Calculated properties

Q: What does PBEsol give for orthorhombic K$_2$PtS$_2$ (Cmc2$_1$)?
A: The mean electronic relative permittivity is 5.417 and the long-wavelength refractive index (mean over directions) is 2.328.

Task: estimate the SG4 result for orthorhombic ZnGeN$_2$ (Pna2$_1$).
Answer: mean electronic relative permittivity 6.047 and long-wavelength refractive index (mean over directions) 2.459
In the lab, ZnGeN2 (Pna21) shows a refractive index of 2.46 (film, at 632.8 nm, along c, ellipsometry).

Q: What does PBEsol give for NaPtPS2O2 (Ima2)?
A: The mean electronic relative permittivity is 3.756 and the long-wavelength refractive index (mean over directions) is 1.938.

Q: What does r2SCAN+D3(BJ)-ATM give for rhombohedral double perovskite Ba$_2$BiSbO$_6$?
A: The mean electronic relative permittivity is 4.891, the long-wavelength refractive index (mean over directions) is 2.212 and the birefringence (extraordinary less ordinary index) is -0.032.